monoclinic gallium oxide, Li dopant on a Ga site neighboring an O vacancy defect, mean bond lengths 1.84 Å to the 4 O neighbours of the Ga site and 1.91 Å to the 3 Ga neighbours of the O site, net magnetization 2 μB at charge +2 and 1 μB at charge +1 | HISS (remark: from an extrapolated curve; such barriers missed their lab check, and real ones can be far lower) | E_b,n (classical, CC diagram, q = +2 before capture): 1.05 eV